Simulation summary

Calculations on a 2D form of MgSn2GeO4 with MACE-MPA-0 (machine-learned potential) (remark: doubtful: the cell and its end members may not have kept one structure) yield an enthalpy of mixing from the two-dimensional end members MgSn3O4 and MgGe3O4 of the same structure type of 11.39 meV/atom.
With SCAN, we obtain for a 2D form of MgSnGe2O4 (remark: doubtful: the cell and its end members may not have kept one structure) an enthalpy of mixing from the two-dimensional end members MgSn3O4 and MgGe3O4 of the same structure type of -2.369 meV/atom.